Simulation summary

Formula	Case	Method	Remark	Result
reaction Rh(C2H4)2(acac)* → Rh(C2H4)(acac)* + C2H4* on Rh(211) precovered with 4.5 Si per nm²	1.78 nm² cell, acac: acetylacetonate	harmonic transition-state theory on optB88-vdW//rev-vdW-DF2	the same calculation in rev-vdW-DF2 missed its lab check on clean surfaces' barriers; may be too fast, as any rise to the separated fragments isn't counted	decadic logarithm of the forward rate coefficient in s⁻¹ at 200 °C 4.8; decadic logarithm of the forward rate coefficient in s⁻¹ at 300 °C 6.3; decadic logarithm of the forward rate coefficient in s⁻¹ at 400 °C 7.3; log₁₀ of the surface reaction probability per collision from the gas phase at 300 °C 0.0
reaction Mo(EtCp)* + H* → Mo* + EtCpH* on Mo(110)	EtCpH: 1-ethylcyclopentadiene	harmonic transition-state theory on r²SCAN+rVV10//rev-vdW-DF2	the same calculation in rev-vdW-DF2 missed its lab check on barriers; an adsorbate's ring lies on the surface, and has nearly left its metal; the saddle is only one stage's, and another may be higher; DFT didn't follow the whole path	log10 of the forward rate constant in s⁻¹ at 200 °C, per site at unit coverages -9.7; log10 of the forward rate constant in s⁻¹ at 300 °C, per site at unit coverages -5.8; log10 of the forward rate constant in s⁻¹ at 400 °C, per site at unit coverages -3.0
surface reaction CH₃CH₂I_ads → CH₃CHI_ads + H_ads on Ir(111) with 2.9 × 10¹⁴ cm⁻² of preadsorbed CH₂CHCH₂	supercell area of 1.03 nm²	harmonic transition-state theory on RPBE//rev-vdW-DF2	the layer rearranges into a higher form than its reference, and a lower one may exist; the reactant is unbound in this method, so this means little	decadic logarithm of the forward rate coefficient in s⁻¹ at 200 °C -1.5; decadic logarithm of the forward rate coefficient in s⁻¹ at 300 °C 0.9; decadic logarithm of the forward rate coefficient in s⁻¹ at 400 °C 2.5
the reaction Co(CO)4* → Co(CO)3* + CO* on Al/Co-terminated CoAl(110) precovered with 3.3 C2H5 per nm²	0.91 nm² cell	harmonic transition-state theory on rev-vdW-DF2	this method missed its lab check on clean surfaces' barriers; it may split as it lands; the barrier may be too high, as the path starts above the reactants' lowest state; may be too fast, as any rise to the separated fragments isn't counted	decadic logarithm of the forward rate coefficient in s⁻¹ at 200 °C 2.8; decadic logarithm of the forward rate coefficient in s⁻¹ at 300 °C 4.5; decadic logarithm of the forward rate coefficient in s⁻¹ at 400 °C 5.6
reaction SiH₃Cl* → SiH₂Cl* + H* on Si-terminated Mo₃Si(110) precovered with 3.7 N(CH₃)₂ per nm²	supercell area of 1.35 nm²	harmonic transition-state theory on RPBE//rev-vdW-DF2	an adsorbed state may be short-lived; the layer rearranges into a higher form than its reference, and a lower one may exist; the search may have missed a lower arrangement of the layer	decadic logarithm of the forward rate coefficient in s⁻¹ at 200 °C 8.6; decadic logarithm of the forward rate coefficient in s⁻¹ at 300 °C 9.4; decadic logarithm of the forward rate coefficient in s⁻¹ at 400 °C 10.0
reaction H2* + Cl* → HCl* + H* on Ni/Si-terminated NiSi(010) (axes b < a < c)	-	harmonic transition-state theory on r²SCAN+rVV10//rev-vdW-DF2	the same calculation in rev-vdW-DF2 missed its lab check on barriers	log10 of the forward rate constant in s⁻¹ at 200 °C, per site at unit coverages 3.3; log10 of the forward rate constant in s⁻¹ at 300 °C, per site at unit coverages 4.8; log10 of the forward rate constant in s⁻¹ at 400 °C, per site at unit coverages 5.9; log10(k_rev/s⁻¹) at 300 °C, per site at unit coverages 10.8
reaction of adsorbed Al(CH₃CH(CH₂)CH₃)2 with adsorbed RuCl₂(CO)₃ to give adsorbed Al(CH₃CH(CH₂)CH₃)2Cl and RuCl(CO)₃ on the Al/Ru-terminated (110) surface of RuAl	-	harmonic transition-state theory on rev-vdW-DF2	this method missed its lab check on barriers; the saddle has no imaginary mode on a rigid slab	log10 of the forward rate constant in s⁻¹ at 200 °C, per site at unit coverages 11.0; log10 of the forward rate constant in s⁻¹ at 300 °C, per site at unit coverages 11.2; log10 of the forward rate constant in s⁻¹ at 400 °C, per site at unit coverages 11.4; log10(k_rev/s⁻¹) at 300 °C, per site at unit coverages 4.5
the reaction Al(N(CH3)2)3* → Al(N(CH3)2)2* + N(CH3)2* on Al/Sc-terminated Al3Sc(111) precovered with 2.5 (Cp) per nm²	2.03 nm² cell	harmonic transition-state theory on r²SCAN+rVV10//rev-vdW-DF2	the same calculation in rev-vdW-DF2 missed its lab check on clean surfaces' barriers; the surface itself rearranges; may be too fast, as any rise to the separated fragments isn't counted	decadic logarithm of the forward rate coefficient in s⁻¹ at 200 °C 4.7; decadic logarithm of the forward rate coefficient in s⁻¹ at 300 °C 6.2; decadic logarithm of the forward rate coefficient in s⁻¹ at 400 °C 7.3; base-10 logarithm of the reaction probability per incident gas molecule at 300 °C, if not blocked by the layer -4.5
SiH₄* → SiH₃* + H* on Br-precovered, Si-terminated TaSi₂(10-12) (7.9 Br/nm²)	supercell area of 1.53 nm²	harmonic transition-state theory on rev-vdW-DF2	this method missed its lab check on clean surfaces' barriers; the surface itself rearranges; it may split as it lands; the layer has a lower arrangement that the search missed; the layer rearranges into a higher form than its reference, and a lower one may exist; may include a further rebuilding of the surface; getting through the layer probably has a higher barrier	decadic logarithm of the forward rate coefficient in s⁻¹ at 200 °C -1.8; decadic logarithm of the forward rate coefficient in s⁻¹ at 300 °C 0.2; decadic logarithm of the forward rate coefficient in s⁻¹ at 400 °C 1.6
the reaction Ru(Me-amd)2(CO)2* → Ru(Me-amd)2(CO)* + CO* on Ru(0001)	Me-amd: N,N'-dimethylacetamidinate	harmonic transition-state theory on r²SCAN+rVV10//rev-vdW-DF2	the same calculation in rev-vdW-DF2 missed its lab check on barriers; the barrier may be far too high, as the path may not begin at the reactant's lowest pose	decadic logarithm of the forward rate coefficient in s⁻¹ at 200 °C 9.3; decadic logarithm of the forward rate coefficient in s⁻¹ at 300 °C 9.9; decadic logarithm of the forward rate coefficient in s⁻¹ at 400 °C 10.3; log10(k_rev/s⁻¹) at 300 °C, per site at unit coverages 7.5
the reaction Si3H8* + I* → SiH3SiH2SiH2* + HI* on Si-terminated tetragonal MoSi2(112) precovered with 5.6 I per nm²	1.24 nm² cell	harmonic transition-state theory on r²SCAN+rVV10//rev-vdW-DF2	the same calculation in rev-vdW-DF2 missed its lab check on clean surfaces' barriers; the surface itself rearranges; the layer rearranges into a higher form than its reference, and a lower one may exist; the barrier may be far too high, as the path may not begin at the reactant's lowest pose; the search may have missed a lower arrangement of the layer	log10 of the forward rate constant in s⁻¹ at 200 °C, per site at unit coverages -2.5; log10 of the forward rate constant in s⁻¹ at 300 °C, per site at unit coverages 0.1; log10 of the forward rate constant in s⁻¹ at 400 °C, per site at unit coverages 1.9; log10(k_rev/s⁻¹) at 300 °C, per site at unit coverages 4.5
the reaction CH3CHCH2* → CH3CHCH* + H* on Si-terminated CoSi2(111) precovered with 16.1 Si per nm²	1.12 nm² cell	harmonic transition-state theory on r²SCAN+rVV10//rev-vdW-DF2	the same calculation in rev-vdW-DF2 missed its lab check on clean surfaces' barriers; the barrier may be too high, as the path starts above the reactants' lowest state	decadic logarithm of the forward rate coefficient in s⁻¹ at 200 °C -3.0; decadic logarithm of the forward rate coefficient in s⁻¹ at 300 °C 0.0; decadic logarithm of the forward rate coefficient in s⁻¹ at 400 °C 2.2; log10(k_rev/s⁻¹) at 300 °C, per site at unit coverages 0.4; log₁₀ of the surface reaction probability per collision from the gas phase at 300 °C -5.5
the reaction Si2Cl6* → 2 SiCl3* on Si-terminated C54-TiSi2(111) precovered with 1.7 C6H6 per nm²	1.82 nm² cell	harmonic transition-state theory on rev-vdW-DF2	this method missed its lab check on clean surfaces' barriers; only an estimate, as no saddle converged; may be too fast, as any rise to the separated fragments isn't counted	decadic logarithm of the forward rate coefficient in s⁻¹ at 200 °C 7.1; decadic logarithm of the forward rate coefficient in s⁻¹ at 300 °C 8.1; decadic logarithm of the forward rate coefficient in s⁻¹ at 400 °C 8.8; base-10 logarithm of the reaction probability per incident gas molecule at 300 °C, if not blocked by the layer -3.1
SiIN(CH₃)₂* → N(CH₃)₂* + SiI* on Si-terminated Mo₅Si₃(110)	-	harmonic transition-state theory on r²SCAN+rVV10//rev-vdW-DF2	the same calculation in rev-vdW-DF2 missed its lab check on barriers	decadic logarithm of the forward rate coefficient in s⁻¹ at 200 °C 1.4; decadic logarithm of the forward rate coefficient in s⁻¹ at 300 °C 3.3; decadic logarithm of the forward rate coefficient in s⁻¹ at 400 °C 4.5; log10(k_rev/s⁻¹) at 300 °C, per site at unit coverages 0.7
reaction Ti(CH3CH(CH3)O)4* + H* → Ti(CH3CH(CH3)O)3* + CH3CH(CH3)OH* on Si/Ti-terminated Ti5Si3(0001)	-	harmonic transition-state theory on r²SCAN+rVV10//rev-vdW-DF2	the same calculation in rev-vdW-DF2 missed its lab check on barriers; run without spin, with rev-vdW-DF2's change with spin added; the program warned about an electronic state; the saddle is only one stage's, and another may be higher; a much lower path may exist; DFT didn't follow the whole path	log10 of the forward rate constant in s⁻¹ at 200 °C, per site at unit coverages -17.7; log10 of the forward rate constant in s⁻¹ at 300 °C, per site at unit coverages -12.3; log10 of the forward rate constant in s⁻¹ at 400 °C, per site at unit coverages -8.5; log10(k_rev/s⁻¹) at 300 °C, per site at unit coverages -0.7
reaction Al(CH3)2Cl* → Al(CH3)Cl* + CH3* on Al/Ni-terminated NiAl(110) precovered with 2.4 dmap per nm²	1.64 nm² cell, dmap: 1-dimethylamino-2-propoxide	harmonic transition-state theory on RPBE//rev-vdW-DF2	the layer has a lower arrangement that the search missed; the barrier may be too high, as the path starts above the reactants' lowest state; the layer rearranges into a higher form than its reference, and a lower one may exist; may be too fast, as any rise to the separated fragments isn't counted	decadic logarithm of the forward rate coefficient in s⁻¹ at 200 °C 6.0; decadic logarithm of the forward rate coefficient in s⁻¹ at 300 °C 7.1; decadic logarithm of the forward rate coefficient in s⁻¹ at 400 °C 7.9
reaction iPr-amd* → CH3CH(CH3)NCCH3* + CH3CH(CH3)N* on Al/Cu-terminated θ-CuAl2(101)	iPr-amd: N,N'-diisopropylacetamidinate	harmonic transition-state theory on optB88-vdW//rev-vdW-DF2	the same calculation in rev-vdW-DF2 missed its lab check on barriers	decadic logarithm of the forward rate coefficient in s⁻¹ at 200 °C 0.7; decadic logarithm of the forward rate coefficient in s⁻¹ at 300 °C 2.6; decadic logarithm of the forward rate coefficient in s⁻¹ at 400 °C 4.0; log10(k_rev/s⁻¹) at 300 °C, per site at unit coverages -2.4
the reaction CH2CH2NCH2* → C2H4* + CH2N* on Al-terminated Ni2Al3(10-11)	-	harmonic transition-state theory on r²SCAN+rVV10//rev-vdW-DF2	the same calculation in rev-vdW-DF2 missed its lab check on barriers	decadic logarithm of the forward rate coefficient in s⁻¹ at 200 °C 3.5; decadic logarithm of the forward rate coefficient in s⁻¹ at 300 °C 5.4; decadic logarithm of the forward rate coefficient in s⁻¹ at 400 °C 6.7; log10(k_rev/s⁻¹) at 300 °C, per site at unit coverages -3.7
reaction H₂* + F* → HF* + H* on Al/Rh-terminated RhAl(110) precovered with 9.9 F per nm²	supercell area of 1.01 nm²	harmonic transition-state theory on RPBE//rev-vdW-DF2	the surface itself rearranges; it may split as it lands; the layer rearranges into a lower form than its reference; the layer has a lower arrangement that the search missed; the barrier may be too high, as the path starts above the reactants' lowest state; the search may have missed a lower arrangement of the layer; may include a further rebuilding of the surface; only an estimate, as no saddle converged	log10 of the forward rate constant in s⁻¹ at 200 °C, per site at unit coverages 3.6; log10 of the forward rate constant in s⁻¹ at 300 °C, per site at unit coverages 5.2; log10 of the forward rate constant in s⁻¹ at 400 °C, per site at unit coverages 6.4
the reaction SiH3CH3* → SiH2CH3* + H* on Si-terminated MnP-type RhSi(011) (axes b < a < c) precovered with 8.8 CH3 per nm²	1.58 nm² cell	harmonic transition-state theory on optB88-vdW//rev-vdW-DF2	the same calculation in rev-vdW-DF2 missed its lab check on clean surfaces' barriers; the layer rearranges into a lower form than its reference; the layer has a lower arrangement that the search missed; the barrier may be too high, as the path starts above the reactants' lowest state; counts from the reactant's rearranged layer; the top may be too high, as its layer is in a higher form than the reactant's; the search may have missed a lower arrangement of the layer	decadic logarithm of the forward rate coefficient in s⁻¹ at 200 °C -4.5; decadic logarithm of the forward rate coefficient in s⁻¹ at 300 °C -2.0; decadic logarithm of the forward rate coefficient in s⁻¹ at 400 °C -0.3